Simulation summary

Q: What does r2SCAN-L give for AuLa2Si2 (space group C2/m, No. 12)?
A: The near-Fermi-level density of states (DOS, window half-width ≈ 0.4 eV) is 0.671 states/eV per atom.